PBEsol on r2SCAN geometries predicts that shear displacement of 1/6[11-2] across the (111) slip plane in CdTe (F-43m) (in the glide set, with 10×10²⁰ free holes per cm³) (remark: not checked against measurements) has a unstable stacking fault energy (relaxed only along the normal) of 462 mJ/m² and a fault energy after the whole slip (relaxed only along the normal) of 12.5 mJ/m².
RPBE on r2SCAN geometries gives shear displacement of 1/2[11-1] across the (112) slip plane in AlNi (Pm-3m) (remark: not checked against measurements) a unstable stacking fault energy (relaxed only along the normal) of 807 mJ/m² and a fault energy after the whole slip (relaxed only along the normal) of 850 mJ/m².
DFT-r2SCAN predicts that shear displacement of 1/2[1-10] across the (111) slip plane in AsIn (F-43m) (in the shuffle set, with 2×10²⁰ free holes per cm³) (remark: not checked against measurements) has a unstable stacking fault energy (relaxed only along the normal) of 866 mJ/m², a fraction of the slip at the energy's maximum (relaxed only along the normal) of 0.5 and a greatest restoring stress (relaxed only along the normal) of 6.75 GPa.
DFT-r2SCAN predicts that slip by 1/2[1-10] on (111) in GaP (F-43m) (in the shuffle set, under 2% tensile biaxial strain in the plane) (remark: not checked against measurements) has a unstable stacking fault energy (relaxed only along the normal) of 1619 mJ/m², a fraction of the slip at the energy's maximum (relaxed only along the normal) of 0.5 and a greatest restoring stress (relaxed only along the normal) of 13.77 GPa.
PBEsol on r2SCAN geometries gives shear displacement of 1/3[-12-10] across the (10-10) slip plane in BeO (P6_3mc) (between atomic planes 1.51 Å apart, under 3% compressive strain along the plane's normal, counting the work against that constant stress) (remark: not checked against measurements) a unstable stacking fault energy (also relaxed sideways) of 2912 mJ/m².
DFT-r2SCAN predicts that shear displacement of 1/2[1-10] across the (111) slip plane in AlSb (F-43m) (in the glide set) (remark: not checked against measurements) has a unstable stacking fault energy (relaxed only along the normal) of 3011 mJ/m², a fraction of the slip at the energy's maximum (relaxed only along the normal) of 0.5 and a greatest restoring stress (relaxed only along the normal) of 26.61 GPa.
LDA on r2SCAN geometries predicts that slip by 1/3[1-100] on (0001) in ZnO (P63mc) (in the glide set, with 2×10²⁰ free holes per cm³) (remark: not checked against measurements) has a unstable stacking fault energy (relaxed only along the normal) of 1052 mJ/m² and a fault energy after the whole slip (relaxed only along the normal) of 51.3 mJ/m².
LDA on r2SCAN geometries gives shear displacement of 1/3[-1100] across the (0001) slip plane in CSi (P6_3mc) (4H polytype, in the glide set, with 2×10²⁰ free holes per cm³) (remark: not checked against measurements) a unstable stacking fault energy (relaxed only along the normal) of 2970 mJ/m² and a fault energy after the whole slip (relaxed only along the normal) of 17.6 mJ/m².